DFT results

Calculations on the transition state in the aqueous cleavage of the Si-Br bond of Si(SiH3)3-Br (a cluster model of silicon after a halogen's etch) by HF (no further explicit waters, etchant at 1 mol/L, direct path with no adduct; at this point: Si-F forms, Si-Br breaks and H transfer) with ωB97M-V/SMD//B3LYP-D4 yield a Wiberg bond order between the central Si and the leaving Br of 0.32, an IAO charge on the central Si atom of 0.30 e, a q_IAO(leaving Br) of -0.54 e and a Wiberg bond order (WBO) of the forming silicon–fluorine bond of 0.20.
With ωB97M-V/SMD//B3LYP-D4, we obtain for the intermediate in the aqueous cleavage of the Si-Br bond of SiH3-Br by F⁻ (3 further explicit waters, etchant at 1 mol/L, associative path; at this point: adduct) a Wiberg bond order between the central Si and the leaving Br of 0.34, an IAO charge on the central Si atom of 0.97 e, a q_IAO(leaving Br) of -0.78 e and a WBI(Si–F, new bond) of 0.47.